Calculated properties

S-for-N substitution at a dangling-bond N back-bonded to two Si, near the Si₃N₄/GaN interface on the polar faces, amorphous Si₃N₄ on GaN(0001) (Ga face), interface no. 1, 5.4 Å from the interface into the Si₃N₄ / DFT (r2SCAN) (remark: one site in one model; one charge is only metastable; the glass itself may hold the carrier; the same calculation in HSE06 missed its lab check) / energy of the +1/0 transition level relative to the valence-band edge of GaN 0.34 eV
H-decorated V_N near the interface between Al₂O₃ and GaN(0001), depth 6.2 Å in the GaN, N-polar (0001̄) face against Al₂O₃, interface 2 / hybrid DFT (HSE06) (remark: one site in one model; a metastable level; the passivant doesn't stay bonded at the defect; this method missed its lab check) / energy of the +2/+1 transition level relative to the valence-band edge of GaN 2.44 eV
H-decorated V_N near the interface between SiO₂ and GaN(11̄00), in the GaN, 0.5 Å away from interface 1 / HISS (remark: one site in one model; the passivant doesn't stay bonded at the defect; includes a wider rearrangement of the stack; the same calculation in HSE06 missed its lab check) / energy of the -1/-2 transition level relative to the valence-band edge of GaN 4.00 eV